DFT results

Calculations on a 5-layer stack of BN in Ab Bc Ab Ca Ac stacking (stacking sequence read from the bottom up, capital letters denote anions) with rev-vdW-DF2 (remark: not checked against measurements; this method probably binds layers somewhat too strongly) yield an interlayer binding energy Eb per interface of 21.28 meV/Å².
Calculations on a bilayer of H-MoSeTe (Se-Mo-Te from the bottom) sliding from AbA BaB to AbA CbC stacking (stacking sequence read from the bottom up, capital letters denote anions) with rev-vdW-DF2 (remark: not checked against measurements; sensitive to the choice of valence shells) yield an interlayer binding energy per unit area in the AbA BaB configuration of 23.90 meV/Å², an energy barrier along the sliding pathway from the AbA BaB-stacked structure of 35.68 meV per unit cell, a sliding energy barrier per unit area from AbA BaB stacking of 3.546 meV/Å², an interlayer sliding barrier starting from AbA CbC stacking of 4.07 meV per unit cell and a maximum interlayer shear traction on sliding away from AbA BaB stacking of 695 MPa.